- TiTaNbHfC4 [P-1, no. 2]: HSE12+SOC (remark: doubtful: it includes the strain energy of another functional's geometry) energy relative to the composition-weighted average of HfNbTi2C4 and HfNbTa2C4 in their C2/m forms -15.33 meV/atom